First-principles data

According to r2SCAN+U, orthorhombic scandium tungsten oxide (ScWO4) [#65] has a zz component of the Sc electric-field-gradient tensor in its principal axis system of 2.02 ×10²¹ V/m², an electric field gradient asymmetry η at the scandium nucleus of 0.10, a modulus of the scandium nuclear quadrupole coupling e²Qq/h of 10.7 MHz, a frequency of the uppermost Sc NQR line of 2.30 MHz, a zz component of the W electric-field-gradient tensor in its principal axis system of 18.4 ×10²¹ V/m² and an electric field gradient asymmetry η at the tungsten nucleus of 0.01.
According to r2SCAN, rhombohedral sodium scandium indium fluoride (NaScIn2F6) [#160] has a zz component of the Na electric-field-gradient tensor in its principal axis system of 0.23 ×10²¹ V/m², an electric field gradient asymmetry η at the sodium nucleus of 0.00, a modulus of the sodium nuclear quadrupole coupling e²Qq/h of 0.575 MHz, a frequency of the uppermost Na NQR line of 0.288 MHz, a zz component of the Sc electric-field-gradient tensor in its principal axis system of 0.53 ×10²¹ V/m² and an electric field gradient asymmetry η at the scandium nucleus of 0.00.
At the r2SCAN level, orthorhombic CsMg(NH)(NH2) [#62] shows a zz component of the Cs electric-field-gradient tensor in its principal axis system of -12.4 ×10²¹ V/m², an electric field gradient asymmetry η at the cesium nucleus of 0.11, a modulus of the cesium nuclear quadrupole coupling e²Qq/h of 1.02 MHz, a frequency of the uppermost Cs NQR line of 0.219 MHz, a zz component of the Mg electric-field-gradient tensor in its principal axis system of 1.41 ×10²¹ V/m² and an electric field gradient asymmetry η at the magnesium nucleus of 0.44.
At the r2SCAN level, trigonal lithium palladium germanide (Li2Pd3Ge) [#164] shows a zz component of the Li electric-field-gradient tensor in its principal axis system of 0.02 ×10²¹ V/m², a zz component of the Ge electric-field-gradient tensor in its principal axis system of -3.59 ×10²¹ V/m², an electric field gradient asymmetry η at the germanium nucleus of 0.00, a modulus of the germanium nuclear quadrupole coupling e²Qq/h of 17.0 MHz and a frequency of the uppermost Ge NQR line of 2.83 MHz.